DFT results

Ge₄S₆SeTe, 2D form
functional: DFT-HSE06
remark: doubtful: it includes the strain energy of another functional's geometry
mixing enthalpy ΔH_mix with respect to Ge₂S₃Se and Ge₂S₃Te in the same 2D structure: 1.058 meV per atom